Computed values

Cu1 Ir1 Ni2 (space group P4/mmm) / r²SCAN / total magnetic moment per atom 0.0 μ_B/atom
In1 Pd5 Sr12 (space group Immm) / r²SCAN / In local moment 0.10 μ_B
Ba2CaMnN4 (space group Pbca) / r²SCAN / E_f -0.9 eV per atom
Au8 Cu2 V1 (space group C2/m) / r²SCAN / average volume per atom 16 Å³/atom